DFT results

monoclinic Tl₂TaBr₄Cl₂ in #12 was studied in DFT-HSE06, where its sizes of the largest moments within atomic spheres (Ta) equals 0.53 μB.

triclinic lithium copper oxide (Li₅Cu₃O₆) in #1 was studied in DFT-HSE06, where its sizes of the largest moments within atomic spheres (Cu) equals 0.71 μB and its sizes of the largest moments within atomic spheres (O) equals 0.14 μB.

monoclinic potassium sodium arsenide (K₂NaAs₂) in #15 was studied in DFT-HSE06, where its sizes of the largest moments within atomic spheres (As) equals 0.17 μB.

rhombohedral lithium calcium iron oxide (LiCa₃FeO₆) in #167 was studied in DFT-HSE06, where its sizes of the largest moments within atomic spheres (Fe) equals 2.70 μB.

Within DFT-HSE06, monoclinic manganese scandium fluoride (MnScF₅) in #15 is found to have a sizes of the largest moments within atomic spheres (Mn) of 4.18 μB.

Within DFT-HSE06, trigonal RbV(SO₄)₂ in #147 is found to have a sizes of the largest moments within atomic spheres (V) of 1.58 μB.

Within DFT-HSE06, CsKUF6 in P312 is found to have a sizes of the largest moments within atomic spheres (U) of 1.66 μB.

monoclinic CaCrO₂I in #12 was studied in DFT-HSE06, where its sizes of the largest moments within atomic spheres (Cr) equals 2.34 μB.

trigonal barium iron ruthenium oxide (BaFeRuO₆) in #149 was studied in DFT-HSE06, where its sizes of the largest moments within atomic spheres (Fe) equals 3.95 μB and its sizes of the largest moments within atomic spheres (Ru) equals 0.52 μB.

monoclinic scandium nickel silicide (Sc₂NiSi₂) in #12 was studied in DFT-HSE06, where its sizes of the largest moments within atomic spheres (Sc) equals 0.20 μB.

CsVMo2O8 in P-3m1 was studied in DFT-HSE06, where its sizes of the largest moments within atomic spheres (V) equals 1.50 μB.

Within DFT-HSE06, triclinic strontium copper cobalt oxide (Sr₂Cu₂CoO₇) in #1 is found to have a sizes of the largest moments within atomic spheres (Co) of 2.42 μB, a sizes of the largest moments within atomic spheres (O) of 0.19 μB and a sizes of the largest moments within atomic spheres (Cu) of 0.17 μB.

Within DFT-HSE06, tetragonal potassium sodium palladium fluoride (K₂NaPdF₆) in #139 is found to have a sizes of the largest moments within atomic spheres (Pd) of 0.61 μB and a sizes of the largest moments within atomic spheres (F) of 0.12 μB.

Within DFT-HSE06, orthorhombic strontium titanium oxide (Sr₃Ti₂O₆) in #71 is found to have a sizes of the largest moments within atomic spheres (Ti) of 0.42 μB.

Pt2AlO6 in Pnnm was studied in DFT-HSE06, where its sizes of the largest moments within atomic spheres (O) equals 0.14 μB and its sizes of the largest moments within atomic spheres (Pt) equals 0.13 μB.

Within DFT-HSE06, trigonal cesium erbium manganese chloride (CsErMnCl₆) in #149 (remark: 4f moments left out) is found to have a sizes of the largest moments within atomic spheres (Mn) of 4.51 μB.